When a two-dimensional crystal of SSe$_5$TiW$_2$ is calculated with DFT-PBE, the average nearest-neighbor distance is 2.498 Å, the thickness excluding van der Waals radii is 3.457 Å, the lattice parameter along the a axis is 3.343 Å, the b lattice parameter is 17.43 Å, the average nearest-neighbor distance around Ti (CN = 6) is 2.527 Å and the average nearest-neighbor distance around W (CN = 6) is 2.547 Å.
We ran DFT-PBEsol on the (110) surface of CrTiHfN3 (I4mm) (8.6 Å film) and found that its average nearest-neighbor distance is 2.020 Å, its height difference between the highest and lowest nuclei in the film is 6.630 Å and its minimum atomic pair distance r$_{min}$ is 1.929 Å.
When the (11$\bar{2}$0) surface plane of Al$_2$CaPbSi (P3m1) (t$_{film}$ = 8.7 Å) is calculated with DFT-PBE, the average nearest-neighbor distance is 2.666 Å, the height difference between the highest and lowest nuclei in the film is 7.851 Å and the minimum atomic pair distance r$_{min}$ is 2.449 Å.
When the (001) surface plane of HfO$_4$W (P2$_1$) (t$_{film}$ = 10.4 Å) is calculated with DFT-PBE, the average nearest-neighbor distance is 2.023 Å, the height difference between the highest and lowest nuclei in the film is 9.477 Å and the minimum atomic pair distance r$_{min}$ is 1.927 Å.
When the (11$\bar{2}$0) surface plane of AlAs$_3$GaIn (P3m1) (t$_{film}$ = 4.2 Å) is calculated with DFT-PBE, the average nearest-neighbor distance is 2.467 Å, the height difference between the highest and lowest nuclei in the film is 2.864 Å and the minimum atomic pair distance r$_{min}$ is 2.424 Å.
When the (11$\bar{2}$0) surface plane of As$_2$GaIn (R3m) (t$_{film}$ = 6.3 Å) is calculated with DFT-PBE, the average nearest-neighbor distance is 2.546 Å, the height difference between the highest and lowest nuclei in the film is 4.935 Å and the minimum atomic pair distance r$_{min}$ is 2.455 Å.
We ran DFT-PBEsol on the (110) surface plane of IrRuSnZn (P4mm) (t$_{film}$ = 4.4 Å) and found that its average nearest-neighbor distance is 2.600 Å, its height difference between the highest and lowest nuclei in the film is 2.935 Å and its minimum atomic pair distance r$_{min}$ is 2.527 Å.
When the (100) surface plane of Fe$_2$Si$_2$Y (I4/mmm) (t$_{film}$ = 5.9 Å) is calculated with DFT-PBEsol (remark: doubtful), the average nearest-neighbor distance is 2.385 Å, the height difference between the highest and lowest nuclei in the film is 3.975 Å and the minimum atomic pair distance r$_{min}$ is 2.193 Å.
When the (10-10) surface of AgRhO2 (P63/mmc) (7.9 Å film) is calculated with DFT-PBEsol, the average nearest-neighbor distance is 2.023 Å, the height difference between the highest and lowest nuclei in the film is 6.896 Å and the minimum atomic pair distance r$_{min}$ is 1.974 Å.
When the (010) surface of C54 TiGe2 (Fddd) (4.3 Å film) is calculated with DFT-r2SCAN, the average nearest-neighbor distance is 2.615 Å, the height difference between the highest and lowest nuclei in the film is 3.443 Å and the minimum atomic pair distance r$_{min}$ is 2.604 Å.
When the (10$\bar{1}$1) surface plane of CuMn$_4$ (R$\bar{3}$m) (t$_{film}$ = 8.5 Å) is calculated with DFT-PBEsol (remark: doubtful), the average nearest-neighbor distance is 2.258 Å, the height difference between the highest and lowest nuclei in the film is 7.503 Å and the minimum atomic pair distance r$_{min}$ is 2.119 Å.
When the (001) surface plane of gamma-F$_2$Sn (t$_{film}$ = 6.2 Å) is calculated with DFT-PBEsol, the average nearest-neighbor distance is 2.129 Å, the height difference between the highest and lowest nuclei in the film is 4.309 Å and the minimum atomic pair distance r$_{min}$ is 2.060 Å.
We ran DFT-PBEsol on the (11$\bar{2}$0) surface plane of Cl$_2$LiNa (R$\bar{3}$m) (t$_{film}$ = 5.6 Å) and found that its average nearest-neighbor distance is 2.523 Å, its height difference between the highest and lowest nuclei in the film is 3.895 Å and its minimum atomic pair distance r$_{min}$ is 2.418 Å.
When the (110) surface plane of CrLiRu$_2$ (Fm$\bar{3}$m) (t$_{film}$ = 10.3 Å) is calculated with DFT-PBE (remark: doubtful), the average nearest-neighbor distance is 2.462 Å, the height difference between the highest and lowest nuclei in the film is 10.37 Å and the minimum atomic pair distance r$_{min}$ is 2.336 Å.
We ran DFT-PBEsol on the (11$\bar{2}$0) surface plane of AgAl (P$\bar{6}$m2) (t$_{film}$ = 5.8 Å) and found that its average nearest-neighbor distance is 2.632 Å, its height difference between the highest and lowest nuclei in the film is 4.051 Å and its minimum atomic pair distance r$_{min}$ is 2.627 Å.
When the (11$\bar{2}$0) surface plane of AlAsB$_2$P$_2$ (P3m1) (t$_{film}$ = 8.7 Å) is calculated with DFT-PBE, the average nearest-neighbor distance is 2.035 Å, the height difference between the highest and lowest nuclei in the film is 8.065 Å and the minimum atomic pair distance r$_{min}$ is 1.930 Å.